DFT-r2SCAN predicts that the O atom (of those within 4 Å) whose 1s level changes most at interstitial H (charge -1) in amorphous mixed oxide of indium, gallium and zinc in the atomic proportions 5:1:6 (remark: such values missed their lab check; a learned potential made the glass; some sites include a lasting rearrangement of the glass; most sites probably have a lower form) has an average absolute ¹⁷O quadrupole coupling constant C_Q for 28 sites of 3.19 MHz, an unsigned ¹⁷O QCC (C_Q), min. over 28 sites of 1.14 MHz, a highest absolute value of C_Q(¹⁷O) across 28 sites of 5.50 MHz, a standard deviation (1σ) of the magnitude of the ¹⁷O quadrupolar coupling constant C_Q over 28 sites of 1.16 MHz and a site-averaged magnitude of C_Q for ¹⁷O coordinated to 1 In and 3 Zn (5 sites) of 2.59 MHz.

HSE06 on r²SCAN geometries gives the O atom (of those within 4 Å) whose 1s level changes most at an O vacancy holding one H (charge -1; with two electrons trapped on metals) in amorphous mixed oxide of indium, gallium and zinc in the atomic proportions 3:2:1 (remark: such values missed their lab check; a learned potential made the glass; most sites may ionize in a larger cell; some sites include a lasting rearrangement of the glass; most sites are probably less stable than at charge +1) an average absolute ¹⁷O quadrupole coupling constant C_Q for 32 sites of 4.11 MHz, an unsigned ¹⁷O QCC (C_Q), min. over 32 sites of 1.77 MHz, a highest absolute value of C_Q(¹⁷O) across 32 sites of 7.03 MHz, a standard deviation (1σ) of the magnitude of the ¹⁷O quadrupolar coupling constant C_Q over 32 sites of 1.37 MHz, a site-averaged magnitude of C_Q for ¹⁷O coordinated to 2 In and 1 Ga (8 sites) of 4.83 MHz and an average absolute quadrupolar coupling constant C_Q of O-17, 3 sites bonded to 2 In, 1 Ga and 1 Zn of 3.24 MHz.

LAK on r²SCAN geometries predicts that the O atom (of those within 4 Å) whose 1s level changes most at interstitial H (charge -1) in amorphous In2O3 (remark: such values missed their lab check; a learned potential made the glass; some sites aren't minima in HSE06; some sites include a lasting rearrangement of the glass; most sites probably have a lower form) has an average absolute ¹⁷O quadrupole coupling constant C_Q for 28 sites of 2.92 MHz, an unsigned ¹⁷O QCC (C_Q), min. over 28 sites of 0.91 MHz, a highest absolute value of C_Q(¹⁷O) across 28 sites of 4.36 MHz, a standard deviation (1σ) of the magnitude of the ¹⁷O quadrupolar coupling constant C_Q over 28 sites of 0.97 MHz, a size of the quadrupole coupling C_Q of ¹⁷O, mean over the 10 sites where it's bonded to 3 In of 3.84 MHz and a size of the quadrupole coupling C_Q of ¹⁷O, mean over the 18 sites where it's bonded to 4 In of 2.42 MHz.

HSE06 on r²SCAN geometries predicts that the O atom (of those within 4 Å) whose 1s level changes most at an O vacancy (charge +2) in amorphous mixed oxide of indium, gallium and zinc in the atomic proportions 10:1:1 (remark: such values missed their lab check; a learned potential made the glass; some sites aren't minima in HSE06; some sites include a lasting rearrangement of the glass) has a site-averaged magnitude of C_Q for ¹⁷O coordinated to 3 In and 1 Zn (8 sites) of 2.63 MHz and a size of the quadrupole coupling C_Q of ¹⁷O, mean over the 10 sites where it's bonded to 4 In of 2.48 MHz.

LAK on r²SCAN geometries gives the O atom (of those within 4 Å) whose 1s level changes most at an O vacancy (charge 0) in Ga-Zn-O in the amorphous phase (Ga:Zn at. ratio 1:1) (remark: such values missed their lab check; a learned potential made the glass; some sites include a lasting rearrangement of the glass) a size of the quadrupole coupling C_Q of ¹⁷O, mean over the 4 sites where it's bonded to 3 Ga of 5.18 MHz, a site-averaged magnitude of C_Q for ¹⁷O coordinated to 1 Ga and 2 Zn (6 sites) of 4.72 MHz and a site-averaged magnitude of C_Q for ¹⁷O coordinated to 1 Ga and 3 Zn (5 sites) of 2.78 MHz.

DFT-r2SCAN gives the O atom (of those within 4 Å) whose 1s level changes most at an O vacancy holding one H (charge +1) in amorphous InGaZnO4 generated with a cooling rate of 3 K/ps (remark: such values missed their lab check; a learned potential made the glass; some sites include a lasting rearrangement of the glass) an average absolute quadrupolar coupling constant C_Q of O-17, 3 sites bonded to 1 In, 1 Ga and 1 Zn of 4.09 MHz.

LAK on r²SCAN geometries predicts that the O atom (of those within 4 Å) whose 1s level changes most at an O vacancy (charge +2) in In-Zn-O in the amorphous phase (In:Zn at. ratio 5:1) (remark: such values missed their lab check; a learned potential made the glass; some sites aren't minima in HSE06; some sites include a lasting rearrangement of the glass) has an average absolute ¹⁷O quadrupole coupling constant C_Q for 34 sites of 3.01 MHz, an unsigned ¹⁷O QCC (C_Q), min. over 34 sites of 1.34 MHz, a highest absolute value of C_Q(¹⁷O) across 34 sites of 6.12 MHz, a standard deviation (1σ) of the magnitude of the ¹⁷O quadrupolar coupling constant C_Q over 34 sites of 1.23 MHz, a site-averaged magnitude of C_Q for ¹⁷O coordinated to 2 In and 1 Zn (4 sites) of 3.27 MHz and a size of the quadrupole coupling C_Q of ¹⁷O, mean over the 7 sites where it's bonded to 3 In of 4.50 MHz.

DFT-r2SCAN gives the O atom (of those within 4 Å) whose 1s level changes most at an O vacancy holding two H (charge 0) in Ga-Zn-O in the amorphous phase (Ga:Zn at. ratio 1:5) (remark: such values missed their lab check; a learned potential made the glass; most sites include a lasting rearrangement of the glass) an average absolute ¹⁷O quadrupole coupling constant C_Q for 8 sites of 3.82 MHz, an unsigned ¹⁷O QCC (C_Q), min. over 8 sites of 1.32 MHz, a highest absolute value of C_Q(¹⁷O) across 8 sites of 5.45 MHz, a standard deviation (1σ) of the magnitude of the ¹⁷O quadrupolar coupling constant C_Q over 8 sites of 1.37 MHz, a site-averaged magnitude of C_Q for ¹⁷O coordinated to 1 Ga and 2 Zn (3 sites) of 4.63 MHz and a size of the quadrupole coupling C_Q of ¹⁷O, mean over the 3 sites where it's bonded to 3 Zn of 4.37 MHz.